DFT results

With revTPSS, we obtain for In incorporated on the Ti sublattice (InTi) in HfTiO4 (hafnium titanate) [Pmc21] (1/4 substitution) (remark: doubtful: it includes the strain energy of another functional's geometry) a substitutional energy of 6.62 eV.
With SevenNet-l3i5+D3(BJ) (machine-learned potential), we obtain for I incorporated on the Se sublattice (ISe) (site 3 of 4) in Hf3ZrSe8 [P-3m1] (1/24 substitution) a substitutional energy of -0.04 eV.
Calculations on Si substituting for Ga in ScGa2AlN4 [P-42m] (1 in 8) with DFT (PBE) (remark: doubtful: it includes the strain energy of another functional's geometry) yield a substitutional energy of -0.13 eV.
With r2SCAN meta-GGA, we obtain for In incorporated on the Ge sublattice (InGe) in GeSc2Te4 [I-4m2] (1/5 substitution) (remark: doubtful: the cells may differ in a second way, such as a distortion that only some of them made, so their differences needn't come from the stated change) a substitutional energy of -0.42 eV.
With r2SCAN meta-GGA, we obtain for B substituting for C (next to 2 Cr, 3 Ti and 1 V) in Ti4VCrC4 [P-1] (1 in 12) (remark: doubtful: it includes the strain energy of another functional's geometry) a substitutional energy of 0.76 eV.
Calculations on In incorporated on the Sn sublattice (InSn) in TiSnTe4 [P3m1] (1/4 substitution) with PBE+D3(BJ) yield a substitutional energy of -0.07 eV.
Calculations on Ge incorporated on the Ga sublattice (GeGa) in InGaTe2 [R-3m] (1/7 substitution) with r2SCAN meta-GGA yield a substitutional energy of 0.50 eV.
With DFT (PBE), we obtain for Al incorporated on the Si sublattice (AlSi) in B31 nickel monosilicide (1/16 substitution) a substitutional energy of -0.10 eV.
With PBE+D3(BJ), we obtain for As substituting for Se (site 1 of 3) in Hf2TiS3Se3 [P3m1] (1 in 12) a substitutional energy of 1.51 eV.
With DFT (PBE), we obtain for Pb incorporated on the In sublattice (PbIn) in InGa2BP4 [P3m1] (1/4 substitution) a substitutional energy of 1.48 eV.
Calculations on Zn incorporated on the Al sublattice (ZnAl) (next to 3 As and 1 P) in Al2PAs [P3m1] (1/18 substitution) with DFT (PBE) yield a substitutional energy of 1.27 eV.
With PBE+D3(BJ), we obtain for Ge incorporated on the Al sublattice (GeAl) (site 2 of 3) in In3Al3PAs5 [P3m1] (1/9 substitution) (remark: doubtful: it includes the strain energy of another functional's geometry) a substitutional energy of 1.39 eV.
With AM05, we obtain for La substituting for Th in ThSbTe [P4/nmm] (1 in 8) (remark: doubtful: it includes the strain energy of another functional's geometry) a substitutional energy of -1.04 eV.
With PET-OMat-S (machine-learned potential), we obtain for Zn substituting for Si (site 2 of 4) in TiPt3Si4 [Pm] (1 in 16) a substitutional energy of 0.38 eV.
Calculations on Nb incorporated on the Ti sublattice (NbTi) in Hf3TiAl2C2 [P3m1] (1/4 substitution) with PET-MAD-S 1.6 (machine-learned potential) yield a substitutional energy of 0.20 eV.
Calculations on Sn incorporated on the Al sublattice (SnAl) in RuAl (ruthenium aluminide) [R-3m] (-1.5% biaxial strain in the (111) plane, 1/16 doping) with DFT (PBE) (remark: doubtful: it includes the strain energy of another functional's geometry) yield a substitutional energy of 1.58 eV.